Simulation summary

Compound	Symmetry	System	observed	Method	Remark	Result
RhTe	P6_3/mmc	-	-	r2SCAN+rVV10, from the Fermi surface	-	average unscreened plasma frequency 5.65 eV
SnWO4	Pnna	-	-	derived from AMSET without the carriers' screening of phonons (r2SCAN's bands fitted to HSE06's, with spin-orbit coupling), and from the phonons' Boltzmann equation (r2SCAN)	-	maximum n-type thermoelectric figure of merit at 900 K (κ_L scaled from 300 K) 0.2898
Nb2InB	P63/mmc	-	-	r²SCAN	-	modulus of rigidity (G) 92 GPa; modulus of elasticity in tension 231 GPa
ilmenite-type MnGeO3	-	-	MnGeO3 (orthopyroxene (enstatite type), Pbca): refractive index 1.833 (single crystal, at 589 nm, middle principal value)	r2SCAN with independent particles and HSE06's gap, at long wavelengths	-	independent-particle birefringence Δn in the long-wavelength limit 0.022; zero-frequency IPA refractive index n(0) 1.94
BiSc3S6	P2_1/m	-	-	r2SCAN's bands fitted to HSE06's (with spin-orbit coupling)	-	band-gap energy of the bands employed, from HSE06 with spin-orbit coupling (SOC) 1.99 eV
RbSn3As3	Pnma	-	-	AMSET without the carriers' screening of phonons (r2SCAN's bands fitted to HSE06's, with spin-orbit coupling)	-	AMSET thermopower at n = 10¹⁹ cm⁻³ and T = 900 K -404 μV K⁻¹; inverse electron lifetime due to polar phonons in the impurity-free crystal at 900 K 107.4 per ps; relative contribution of polar optical phonons to electron scattering in the pure crystal at 900 K 83 %
LaSnO	R-3m	temperature: 300	-	Boltzmann equation in r2SCAN	-	average κ_L at room temperature (BTE, r2SCAN) 3.57 W/m·K; smallest eigenvalue of the κ_L tensor at room temperature (r2SCAN-BTE) 3.42 W/m·K; anisotropy factor κ_lat(max)/κ_lat(min) at room temperature from the BTE with the r2SCAN meta-GGA 1.13; r2SCAN average phonon linewidth-to-frequency ratio at room temperature 4.1 %; relative coherence contribution to the lattice thermal conductivity at room temperature (r2SCAN) 4.18 %
Li2Ni3F8	P4_332	-	-	r2SCAN+U	-	B_0 55 GPa
Be4Te3Se	P-43m	-	-	r2SCAN+rVV10	-	modulus of rigidity (G) 46 GPa; modulus of elasticity in tension 111 GPa
Bi8Te3	R-3m	-	-	r2SCAN+D4	-	atomic volume 35.4 Å^3/atom
BiScO4	P2/c	-	-	r²SCAN	-	theoretical energy band gap 1.56 eV
Ca2MoO4	Pbam	-	-	HSE06	the magnetic order is undecided	maximum local moment m_max 1.08 μ_B; J_s 0.26 T; min(E_non-FM) − E_FM 1 meV per magnetic atom
chalcopyrite ZnSiP2	I-42d	-	formation enthalpy -123.9 kJ/mol	r2SCANh	-	formation energy from the elements -0.42 eV per atom
Zr3SnC	Pm-3m	(210) surface	-	r²SCAN	-	surface formation energy 1.66 J m-2
BaAg2GeS4	I-42m	-	band gap 2.12 eV (tetragonal)	HSE06	-	theoretical energy band gap 1.65 eV
BiInS3	P2_1/m	-	-	r2SCAN+rVV10	-	atomic volume 24.8 Å^3/atom